Simulation summary

r²SCAN predicts that an O atom (bonded to 1 In, 1 Ga and 1 Zn; 2.42 Å from the defect) at an O vacancy (charge 0; the missing O was bonded to 2 Ga and 1 Zn; nearest metals Ga at 1.3 Å, Zn at 1.9 Å, Ga at 2.5 Å, Ga at 3.1 Å and Zn at 3.4 Å) in a-InGaZnO₄ (remark: such values missed their lab check; a learned potential made the glass) has a quadrupole coupling C_Q of ¹⁷O of 4.75 MHz and a field-gradient asymmetry η of 0.35.